Calculated properties

With optPBE-vdW, we obtain for a (11-20) slab of B<sub>3</sub>GaN<sub>3</sub>P (P3m1, #156) (d<sub>slab</sub> = 4.3 Å) a VBM depth below vacuum of 5.30 eV.
Calculations on an ultrathin sheet of S<sub>2</sub>Sb<sub>6</sub>Se<sub>2</sub>Te<sub>5</sub> (C2/m, #12) (1L) with rVV10 yield a VBM depth below vacuum of 5.28 eV.